DFT results

1. gas-phase reaction e + Rh(CO)(PH3) → PH3⁺ + Rh(CO) + 2e: B2GP-PLYP-D3(BJ)//ωB97X-D3(BJ) (remark: not checked against measurements) thermochemical threshold at 0 K 11.21 eV
2. a-Si3N4 surface bearing 4.3 NH2 groups and 4.3 NH groups per nm², (1,3-cyclohexadiene)(p-cymene)ruthenium adsorbed on a full inhibitor layer of acetic acid (bound by AcOH + NH2* → C2H3O2* + NH3; 4.3 per nm²), less one molecule per cell,, 1.16 nm² supercell, gas pressure 10 Pa: transition-state theory on ωB97M-V//r²SCAN+rVV10 (remark: not checked against measurements; one patch of a glass that a learned potential made; the slab has a lower form; with estimated vibrations) log10 of the equilibrium fractional coverage of the molecular (non-dissociated) precursor state at 250 °C, ignoring its reactions -3.6
3. Si(111):Cl with one Cl per top Si, etch step (*Si)SiCl3 + *Si-Cl → *Si-*Si + SiCl4(g), where the two that stay were already bonded before the step (SiCl4 leaving, with a neighbour's Cl; once the site has reacted with 2 HCl), 1.15 nm² surface cell: r²SCAN+rVV10 (remark: not checked against measurements; includes the strain of a crowded layer) E_rxn to the separated products, best site found -0.15 eV, ΔE to the adsorbed final state, prior to desorption -0.54 eV
4. the reaction Pt(CH3)(Cp)* → Pt(CH3)* + (Cp)* on Si-terminated PtSi(011) (axes b < a < c): harmonic transition-state theory on optB88-vdW//rev-vdW-DF2 (remark: the same calculation in rev-vdW-DF2 missed its lab check on barriers) log10 of the reverse rate coefficient in s⁻¹ per surface site at 300 °C, for unit coverages of the reacting species 7.3
5. aqueous oxidation of the Ge-Ge bond of GeH(GeH3)(SiH3)-GeH3 (a cluster model of SiGe) by HO2⁻, single-step oxidation in 1 M etchant, 3 extra water molecules treated explicitly: ωB97M-V/SMD//B3LYP-D4 (remark: this method missed its lab check; probably too high, as this functional overestimates saddles with a long O-O bond) Gibbs energy of the transition state relative to the separated reactants (2 Ge-O bonds form, Ge-Ge breaks and O-O breaks, 25 °C) 122.4 kJ/mol
6. the gas-phase reaction Hf(N(CH3)2)4 → Hf(CH3NCH2)(N(CH3)2)2 + HN(CH3)2: RPBE//PBE0-D3(BJ) (remark: the same calculation in ωB97M-V missed its lab check on main-group barriers; the saddle lies below the separated products) activation enthalpy ΔH‡ at 298 K, one step 146.4 kJ mol⁻¹
7. a-InGaZnO (In:Ga:Zn = 2:3:1), Ga atom (bonded to 4 O; 3.13 Å from the defect) at an O vacancy holding one H (charge +1; as H on metal; the missing O was bonded to 1 In and 2 Ga; nearest metals Ga at 1.7 Å, In at 2.0 Å, Ga at 2.8 Å, Ga at 2.9 Å and Ga at 3.3 Å): HSE06 on r²SCAN geometries (remark: such values missed their lab check; a learned potential made the glass) ⁷¹Ga quadrupole coupling C_Q (eQV_zz/h) -23.2 MHz
8. HfO2/SiO2/Si0.75Ge0.25(001) (channel strained to Si), Ge atom (bonded to 1 P at 2.36 Å, 2 Si at 2.38 Å and 1 Ge at 2.44 Å; bonded to the added P; 1.7 Å into the Si0.75Ge0.25 from the Si0.75Ge0.25/SiO2 interface at the channel's lower face) at a Si dangling bond (backed by two Ge and one O) with P in place of the Si (charge 0; 0.3 Å into the Si0.75Ge0.25 from the Si0.75Ge0.25/SiO2 interface at the channel's lower face) in a stack: r²SCAN ΔSCF on HSE06 geometries (remark: atoms' shifts narrowly missed their lab check; one small model of the interface; the alloy is an ordered stand-in) Ge 2p CLS vs. the mean BE in the defect-free Si0.75Ge0.25 interior 0.06 eV
9. IGZO (No. 10), complex of a N-for-O substitution and the O vacancy, cation-ordered cell, pair of O sites: 2 Ga + 2 Zn neighbours, average bond length 1.99 Å, and 2 Ga + 2 Zn neighbours, average bond length 1.99 Å, M = 1 μB at charge +2, M = 0 μB at charge +1, metastable structure in charge state +2: DD-r²SCAN (remark: the pair isn't bound at some charges; such values missed their lab check) reorganisation energy λ for q = +2, starting at the q = +1 equilibrium geometry 0.98 eV, Huang–Rhys factor in charge state +2, starting from the geometry of charge state +1 30, effective phonon energy ħΩ in charge state +2, along the +2/+1 configuration coordinate 27 meV, reorganisation energy λ for q = +1, starting at the q = +2 equilibrium geometry 1.15 eV, Huang–Rhys factor in charge state +1, starting from the geometry of charge state +2 31, effective phonon energy ħΩ in charge state +1, along the +2/+1 configuration coordinate 33 meV
10. SiO2 on Si(001) under 1.5% biaxial tension, Si atom (bonded to 3 O at 1.64 to 1.65 Å and 1 Si at 2.43 Å; 1.3 Å into the amorphous SiO2 from the interface) in a stack: PBEsol ΔSCF on HSE06 geometries (remark: atoms' shifts narrowly missed their lab check; one small model of the interface; the frozen core made Si's shifts 12% too large in test molecules; includes this model's interface dipole) Si 2p binding energy shift relative to the average inside the Si layer 2.85 eV, Si 2p binding-energy shift in the initial-state approximation, referenced to the mean line inside the silicon 1.65 eV, total minus initial-state Si 2p core-level shift (both relative to the mean line inside the Si) 1.20 eV
11. bare monoclinic HfO2(-111), surface Hf atom (bonded to 6 O, and to Cl of the adsorbate; 0.9 Å below the adsorbate-free surface's top heavy atom) beside the adsorbed product of the step MoO2Cl2 → MoO2Cl* + Cl*, coverage 0.76 per nm²: PBEsol ΔSCF on r²SCAN+rVV10 geometries (remark: its lab check passed, but had no case like this; its calibration, in a metal, may not carry over; the product may have lower forms; less sure for a transition metal in a compound) hafnium 4f7/2 ionisation energy referred to the adsorbate-free surface's vacuum level after calibration against a single measured line 21.68 eV
12. polar orthorhombic (Pca21) Hf0.5Zr0.5O2 with Gd on 6.25% of the cation sites and compensating vacancies on 1.56% of the O sites, clamped to the polar phase's (001) plane at 0% biaxial strain, in its own lowest orientation, one quasi-random Hf15Zr15Gd2O63 cell: r²SCAN+rVV10 effective CN of Gd 6.4, average bond length l_av of Gd 2.294 Å, effective CN of Hf 6.7, average bond length l_av of Hf 2.131 Å, effective CN of Zr 6.6, average bond length l_av of Zr 2.142 Å
13. gaseous MoCl5(NiPr2): PBE0-D3(BJ) shortest centre–ligand Mo–Cl bond length 2.295 Å, longest Mo–Cl distance from central atom to ligand 2.325 Å, Mo-N internuclear separation (center-ligand) 1.933 Å, q(Mo) of the central atom, IAO 1.32 e, Q_Bader of the central Mo 2.33 e
14. (101) surface of α-cristobalite SiO2 with a single-silanol density of 4.9 nm⁻², O atom (in C4H11HfO3; bonded to H and Hf; accepting an H bond from O) of the adsorbed product of the step O-Hf(OEt)3* + H2O → O-Hf(OH)(OEt)2* + EtOH (earlier: Hf(OEt)4 monomer binds at O-H and loses OEt as EtOH), coverage 0.61 × 10¹⁴ cm⁻²: PBEsol ΔSCF on r²SCAN+rVV10 geometries (remark: its lab check passed, but had no case like this; the product may have lower forms) oxygen 1s ionisation energy referred to the adsorbate-free surface's vacuum level after calibration against a single measured line 537.65 eV, O 1s BE shift from the substrate signal -0.29 eV
15. W (110), bare, MoO2Cl2 adsorbed on a full inhibitor layer of 3-hexyne (bound by hexyne → C6H9* + ½ H2; 3.4 per nm²), less one molecule per cell,, 1.48 nm² supercell, gas pressure 10 Pa: transition-state theory on rev-vdW-DF2//r²SCAN+rVV10 (remark: not checked against measurements; with estimated vibrations) log10 of the equilibrium fractional coverage of the molecular (non-dissociated) precursor state at 400 °C, ignoring its reactions 0.0
16. w-aluminum nitride, C-for-Al substitution, charge 0, spin 1/2, about Cs symmetry, nucleus: N with 1 C at 1.49 Å and 3 Al at 1.94 to 2.00 Å, 1.49 Å from the atom with the most spin, mean of 2 alike: HSE06 nitrogen-14 hyperfine interaction tensor eigenvalue closest to zero 3.00 MHz, ¹⁴N A-tensor eigenvalue of intermediate magnitude -4.99 MHz, A(¹⁴N) principal value (largest in magnitude) -5.91 MHz, core spin-polarisation contribution to the ¹⁴N Fermi contact term -1.12 MHz